Computed values

crystal & space group & functional & calculated minimum direct energy gap [eV] & crystallographic density D$_x$ [g/cm3] & decomposition energy (negative if stable) [meV/atom] \\
\hline
HfCl2 & R3m & HSE06+D3 & 2.35 & 6.93 & 3 \\